ZrGeO4 (P4/nbm)
functional: HISS
compression modulus: 259 GPa
experiment: ZrGeO4 (I41/a): bulk modulus 238 GPa

Ir2Si (Fm-3m)
functional: DFT-PBEsol
compression modulus: 277 GPa

Ti3Co (Imm2)
functional: DFT-PBEsol
compression modulus: 131 GPa

ordered Ga0.25Al0.75As0.5Sb0.5 (Cm)
functional: DFT-HSE06
compression modulus: 64 GPa

CaMg3La2Pt4 (C222)
functional: DFT-PBEsol
compression modulus: 85 GPa

Mo2Cr3C2 (C2/m)
functional: DFT-r2SCAN
compression modulus: 319 GPa

Mg2YPd (Cmcm)
functional: DFT-PBEsol
compression modulus: 65 GPa

Sr3LaAg2Zn2 (Cm)
functional: DFT-r2SCAN
compression modulus: 31 GPa

Cs2KRbCa4Bi4 (I4mm)
functional: DFT (LDA)
compression modulus: 20 GPa

FeCo3B4 (Pm)
functional: PET-OMat-S (machine-learned potential)
compression modulus: 291 GPa

GaSiGe2C3N (Pm)
functional: DFT-PBEsol
compression modulus: 194 GPa

Ba4Zn3F14 (P-62m)
functional: SevenNet-0+D3(BJ) (machine-learned potential)
compression modulus: 63 GPa

Pt4Cu5 (I4/mmm)
functional: DFT-PBEsol
compression modulus: 221 GPa

ordered Mg0.8Hg0.2Se0.2Te0.8 (I-4)
functional: DFT-PBEsol
compression modulus: 39 GPa

Zn7Ga3 (P-1)
functional: DFT-PBEsol
compression modulus: 74 GPa

Sc4AsSe4 (I4/m)
functional: DFT-PBEsol
compression modulus: 68 GPa